amorphous AlF3, top Al atom (originally bonded to 5 F) carrying 1 TMEDA (TMEDA = tetramethylethylenediamine), 1.39 nm² cell
functional: r2SCAN+rVV10
remark: a state may be metastable; one site of one small amorphous model
net Bader charge on the Al atom: 2.61 e
Σq_Bader over the ligands: 0.13 e
Al atom outward displacement: 0.37 angstrom
shortest bond distance from the Al atom to the surface: 1.83 angstrom
no. of Al-surface bonds left: 3

Ge4SeS3 (P-1), interstitial Al, an ordered alloy
functional: r2SCAN+rVV10
Bader charge of the Al atom in charge state +3: 2.33 e
Bader charge of the Al atom in charge state +2: 2.25 e
Bader charge of the Al atom in charge state +1: 2.27 e

fluorinated alpha-Al2O3(0001), 10.2 F/nm², top Al atom (originally bonded to 3 F and 3 O) carrying 3 dmae (the surface has 3 F fewer; dmae = 2-dimethylaminoethoxide), in a rebuilt form of the surface, 1.37 nm² cell
functional: r2SCAN+rVV10
remark: the surface has many rebuilt forms, and lower ones may exist
net Bader charge on the Al atom: 2.60 e
Σq_Bader over the ligands: -2.51 e
Al atom outward displacement: 0.04 angstrom
shortest bond distance from the Al atom to the surface: 1.84 angstrom
no. of Al-surface bonds left: 3